DFT results

[PBEsol on HSE06 geometries] alpha-alumina (space group R-3c), fluorine dopant on an oxygen site (F_O), charge 0, spin 1/2, about C2 symmetry (remark: this charge is never the stable one): net spin on all the Al atoms = 0.48 electrons, net spin on all the F atoms = 0.14 electrons, net spin on all the O atoms = 0.38 electrons